fluorine interstitial (F_i) in amorphous Ga-Zn oxide with Ga:Zn = 1:5, site where it relaxes to a fluoride ion in the -1 charge state, d(F–Zn) = 1.95, 2.02, 2.21 Å, E_F = E_C, μ_F = ½E(F₂) | HISS (remark: a learned potential made the glass; not checked against measurements; one site in one model) | energy required to form the defect in charge state -1 -4.53 eV
Ti(CH3NCH2) adsorbed on Si/Ti-terminated C54-TiSi2(131) (axes a < b < c) | r2SCAN+rVV10//rev-vdW-DF2 (remark: the same calculation in rev-vdW-DF2 missed its lab check) | ΔE_form (ref. Ti(s), CH₄(g), NH₃(g), H₂(g)) 0.96 eV
O interstitial in amorphous InGaZnO₄ (cooling rate 3 K/ps), at a site where it rests at charge 0 as a peroxide ion, with O bonded to Ga at 2.06 Å, In at 2.37 Å, In at 2.44 Å, and O bonded to Ga at 1.86 Å, In at 2.44 Å, Fermi level at the conduction band minimum, against ½O2 | DFT-HSE06 (remark: a learned potential made the glass; not checked against measurements, and a related check on crystals missed; one site in one model; includes a lasting rearrangement of the glass) | energy required to form the defect in charge state 0 0.80 eV
Ir(111) with adsorbed CH₃CNHCH₂ | r2SCAN+rVV10//rev-vdW-DF2 (remark: the same calculation in rev-vdW-DF2 missed its lab check) | formation energy taking CH₄(g), NH₃(g) and H₂(g) as reference states 1.82 eV
RuO(dmpd) adsorbed on Ru(10-11), dmpd: 2,4-dimethylpentadienyl | RPBE//rev-vdW-DF2 (remark: the same calculation in rev-vdW-DF2 missed its lab check) | ΔE_form (ref. Ru(s), CH₄(g), H₂O(g), H₂(g)) 7.35 eV
Cl interstitial in amorphous In-Ga-Zn-O (In:Ga:Zn = 3:2:1), site optimized at q = -1 to chloride, Cl bound to Ga, In and In neighbors at 2.44, 2.55 and 2.69 Å respectively, ε_F at the CBM, Cl chemical potential from ½Cl₂ | DFT-HSE06 (remark: a learned potential made the glass; not checked against measurements; one site in one model) | energy required to form the defect in charge state -1 -0.19 eV
an interstitial N2 molecule in amorphous In-Ga-Zn oxide (In:Ga:Zn = 1:4:1), mean over sites beside voids, Fermi level at the conduction band minimum, against N2 gas | HSE06 (relaxed in HSE06) (remark: a learned potential made the glass; not checked against measurements; without dispersion) | energy required to form the defect in charge state 0 1.45 eV
Co(0001) with adsorbed BH | optB88-vdW//rev-vdW-DF2 (remark: the same calculation in rev-vdW-DF2 missed its lab check) | formation energy referenced to gas-phase BH₃ and H₂ -1.16 eV
N on O's site in amorphous In-Zn oxide (In:Zn = 1:2), at an O site originally bonded to In at 2.11 Å, In at 2.13 Å, In at 2.26 Å, In at 2.32 Å, Fermi level at the conduction band minimum, against ½N2 and ½O2 | HISS (remark: a learned potential made the glass; not checked against measurements, and a related check on crystals missed; one site in one model) | energy required to form the defect in charge state -1 3.55 eV
oxygen vacancy (V_O) close to the interface between amorphous ZrO₂ and amorphous Al₂O₃, distance to interface 2 = 3.1 Å, in a-Al₂O₃, Al coordination number 3, E_F − E_VBM(a-ZrO₂) = 0, μ from the O₂ molecule | DFT-r2SCAN (remark: one site in one model; not checked against measurements) | formation energy of the +1 charge state 3.30 eV | formation energy of the 0 charge state 6.42 eV
N occupying the oxygen site in amorphous 3:1:2 In-Ga-Zn oxide, O site, original bond lengths Ga–O 1.88 Å, Zn–O 2.01 Å, In–O 2.10 and 2.16 Å, E_F at the CBM, referenced to ½N₂ and ½O₂ | DD-PBE0 (remark: a learned potential made the glass; not checked against measurements, and a related check on crystals missed; a single hole may be bound too weakly; one site in one model; may include the glass's own relaxation) | energy required to form the defect in charge state 0 4.70 eV
cyclo[CH(Si)CHCHCHCH](ads) on CoSi(100), Co/Si-terminated | rev-vdW-DF2 (remark: this method missed its lab check) | formation energy taking SiH₄(g), CH₄(g) and H₂(g) as reference states 4.43 eV
Al(CH3)Br adsorbed on Mo(110) | optB88-vdW//rev-vdW-DF2 (remark: the same calculation in rev-vdW-DF2 missed its lab check; a bond is so stretched that an adsorbate may be little more than its pieces; some starts fell apart, so it may be short-lived) | ΔE_form (ref. Al(s), HBr(g), CH₄(g), H₂(g)) -2.82 eV
CH₃C(C)CH adsorbate on Al₃Ti(110), Al-terminated | optB88-vdW//rev-vdW-DF2 (remark: the same calculation in rev-vdW-DF2 missed its lab check) | formation energy referenced to gas-phase CH₄ and H₂ 3.93 eV
CH₂CC/PtSi(011), Si-terminated, axes b < a < c | RPBE//rev-vdW-DF2 (remark: the same calculation in rev-vdW-DF2 missed its lab check) | formation energy referenced to gas-phase CH₄ and H₂ 4.77 eV
SiHCH3 adsorbed on Si-terminated hexagonal MoSi2(10-11) | optB88-vdW//rev-vdW-DF2 (remark: the same calculation in rev-vdW-DF2 missed its lab check) | formation energy taking CH₄(g), SiH₄(g) and H₂(g) as reference states -0.51 eV
H_O in a-InGaO (In:Ga = 1:5), site-averaged, E_F at the CBM, relative to ½O₂ and ½H₂ | DFT-r2SCAN (remark: a learned potential made the glass; not checked against measurements; some of its traps are shallow in r2SCAN, and may ionise in a larger cell) | energy required to form the defect in charge state -1 4.92 eV
TiHCl(ads) on TiN(100) with N/Ti termination | r2SCAN+rVV10//rev-vdW-DF2 (remark: the same calculation in rev-vdW-DF2 missed its lab check) | formation energy with respect to solid Ti and gas-phase HCl -2.00 eV
N occupying the oxygen site in amorphous 2:3:1 In-Ga-Zn oxide, at an O site with original bond lengths of 1.85 and 2.02 Å (Ga–O) and 2.09 Å (In–O), E_F at the CBM, relative to ½N₂ and ½O₂ | DFT-HSE06 (remark: a learned potential made the glass; not checked against measurements, and a related check on crystals missed; one site in one model; includes a lasting rearrangement of the glass) | energy required to form the defect in charge state -1 3.84 eV
surface-bound Cu(C₂H₅) on aluminum-terminated θ-CuAl₂(001) | rev-vdW-DF2 (remark: this method missed its lab check) | formation energy (reference species: Cu(s), CH₄(g), H₂(g)) 1.40 eV
TiI adsorbed on the Si-terminated TiSi(210) surface (b < c < a) | optB88-vdW//rev-vdW-DF2 (remark: the same calculation in rev-vdW-DF2 missed its lab check) | formation energy (reference species: Ti(s), HI(g), H₂(g)) -1.55 eV
near-interface V_O at the cation-terminated In₀.₅Ga₀.₅As(001)/Al₂O₃ interface, 5.8 Å into the amorphous Al2O3 from interface 2, the lower cation-terminated (001) face of In0.5Ga0.5As against Al2O3, at a site bonded to 3 Al, Fermi level at the VBM of In0.5Ga0.5As, against O2 molecules | HISS (remark: one site in one model; a nearby site is lower; a lower state of another sort isn't counted; not converged with the cell's size; a lower structure may be missing; not checked against measurements) | formation energy of the +2 charge state 5.15 eV
SiF₂CH₃/IrSi(011), Si-terminated, axes b < a < c | rev-vdW-DF2 (remark: this method missed its lab check; some starts fell apart, so it may be short-lived) | formation energy relative to CH₄(g), SiH₄(g), HF(g) and H₂(g) -3.62 eV
Ir(cyclo[C(CHCH3)CHCHCHCH])(cod) adsorbed on Al/Ir-terminated IrAl(110), cod: 1,5-cyclooctadiene | optB88-vdW//rev-vdW-DF2 (remark: the same calculation in rev-vdW-DF2 missed its lab check) | formation energy (reference species: Ir(s), CH₄(g), H₂(g)) 13.64 eV
interstitial O in amorphous In-Zn oxide (In:Zn = 1:3), at a site where it rests at charge 0 as a peroxide ion, with O bonded to Zn at 2.08 Å, In at 2.27 Å, and O bonded to Zn at 2.02 Å, Zn at 2.02 Å, Zn at 2.05 Å, Fermi level at the conduction band minimum, against ½O2 | HSE06 (relaxed in HSE06) (remark: a learned potential made the glass; not checked against measurements, and a related check on crystals missed; one site in one model; includes a lasting rearrangement of the glass) | energy required to form the defect in charge state -1 0.88 eV | energy required to form the defect in charge state -2 -0.29 eV
hydrogen-occupied oxygen vacancy (one H) in a-In-Ga-Zn-O, metal atomic ratio In:Ga:Zn = 1:3:6, site-averaged, E_F at the CBM, relative to ½O₂ and ½H₂ | DFT-r2SCAN (remark: a learned potential made the glass; not checked against measurements; some of its traps are shallow in r2SCAN, and may ionise in a larger cell) | energy required to form the defect in charge state -1 4.71 eV
CH3CH(CH3)NC(CH3)NC(CH3)2O adsorbed on Cu(111) | r2SCAN+rVV10//rev-vdW-DF2 (remark: the same calculation in rev-vdW-DF2 missed its lab check) | formation energy relative to CH₄(g), NH₃(g), H₂O(g) and H₂(g) 7.02 eV
CH₃O adsorbate on CoSi₂(111), Si-terminated | RPBE//rev-vdW-DF2 (remark: the same calculation in rev-vdW-DF2 missed its lab check) | formation energy taking CH₄(g), H₂O(g) and H₂(g) as reference states 0.92 eV
TaNF₃/ε-TaN(10-11) (N-terminated surface) | optB88-vdW//rev-vdW-DF2 (remark: the same calculation in rev-vdW-DF2 missed its lab check) | ΔE_form (ref. Ta(s), HF(g), NH₃(g), H₂(g)) -7.60 eV
SiI₂OH/RuSi(110) (CsCl-type, Ru/Si-terminated) | rev-vdW-DF2 (remark: this method missed its lab check) | formation energy relative to H₂O(g), SiH₄(g), HI(g) and H₂(g) -4.39 eV
Ni(CO)₃ adsorbed on (110)-oriented, Al/Ni-terminated NiAl after prior adsorption of 5.3 Al(CH₃) per nm², 0.94 nm² surface supercell | optB88-vdW//rev-vdW-DF2 (remark: the same calculation in rev-vdW-DF2 missed its lab check on clean surfaces) | ΔE_form (ref. Ni(s), CH₄(g), H₂O(g), H₂(g)) 4.43 eV | ΔE_ads relative to the clean surface (positive = weaker adsorption) 0.12 eV
SiF adsorbate on Mo₃Si(110), Si-terminated | rev-vdW-DF2 (remark: this method missed its lab check) | formation energy taking HF(g), SiH₄(g) and H₂(g) as reference states -1.69 eV